At the r2SCAN+rVV10 level, a gain peak (mostly the antisymmetric deformation of CH3 bonded to Si) in the infrared difference spectrum (after less before, reacting groups only, field normal to the surface, 20 cm-1 line width) of the step SiMe3(NMe2) → SiMe3* + NMe2* on bare α-quartz SiO2(0001), closed by siloxane bridges (1.4 nm² cell) (remark: such values missed their lab check in r2SCAN+rVV10; the product may have lower forms) shows a harmonic wavenumber of 1455 cm-1.